First-principles data

r²SCAN with HSE06 band edges predicts that C_O in t-ZrO2 (atoms exchanged with reservoirs of the pure elements) (remark: an unsure finite-size correction; not checked against measurements) has a midgap formation energy of 5.26 eV and a defect charge state q (EF at midgap) of 6 e.
rev-vdW-DF2 with HSE06 band edges gives S_O in bixbyite Y2O3 (atoms exchanged with reservoirs of the pure elements) (remark: not checked against measurements) a midgap formation energy of 3.92 eV and a defect charge state q (EF at midgap) of 0.00 e.
HSE predicts that B_i in ordered GeSe0.75S0.25 (P-1) (ordered alloy, elemental reference states for all atomic chemical potentials) (remark: a lower state may be missing; not checked against measurements) has a midgap formation energy of 2.02 eV, a defect charge state q (EF at midgap) of 1 e, a formation energy at the VBM for charge state +3 of 0.59 eV, a formation energy at the VBM for charge state +1 of 1.28 eV, a formation energy at the VBM for charge state -2 of 4.09 eV and a formation energy at the VBM for charge state -3 of 5.14 eV.
HSE gives B_Si in 4H-SiC (P63mc) (substitution at the 2b Wyckoff site, 4-fold coordinated by carbon, mean distance 1.89 Å, chemical potentials set to those of the pure elements) (remark: not checked against measurements) a midgap formation energy of 1.78 eV, a defect charge state q (EF at midgap) of -1 e, a formation energy at the VBM for charge state 0 of 3.03 eV and a formation energy at the VBM for charge state -1 of 3.35 eV.
rev-vdW-DF2 with HSE06 band edges gives C on Mo's site in 2H-MoS2 (P63/mmc) (with the pure elements as reservoirs) (remark: not checked against measurements) a midgap formation energy of 7.34 eV and a defect charge state q (EF at midgap) of -1 e.
rev-vdW-DF2 with HSE06 band edges predicts that Na_i in zinc-blende BN (atoms exchanged with reservoirs of the pure elements) (remark: a lower state may be missing; not checked against measurements) has a midgap formation energy of 13.49 eV and a defect charge state q (EF at midgap) of 1 e.
r²SCAN with HSE06 band edges gives C_O in ordered Hf0.5Zr0.5O2 (Cmmm) (4g site coordinated to 1 Hf and 2 Zr atoms, average bond length 2.10 Å, assuming pure elemental reservoirs) (remark: not checked against measurements) a midgap formation energy of 8.84 eV and a defect charge state q (EF at midgap) of 3 e.
rev-vdW-DF2 with HSE06 band edges gives Cu_i in tetragonal PbTiO3 (atoms exchanged with reservoirs of the pure elements) (remark: a lower state may be missing; not checked against measurements) a midgap formation energy of 2.00 eV and a defect charge state q (EF at midgap) of 1 e.